DFT results

Compound	Case	Theory	Wiberg bond index (WBI) for Ga–N(ligand ring)	Ga–OH Wiberg bond index	Ga–O_w Wiberg bond index (min)	Greatest Ga–O_w Wiberg index among the water ligands
aqueous-phase [Ga(C6H5N3)(OH)(H2O)4]2+	octahedral, singlet, ligand bound by 1 ring N, protonated at ring N; ligand, in any protonation state: benzotriazole	ωB97M-V/SMD//B3LYP-D4 with no outer waters	0.43	0.68	0.34	0.36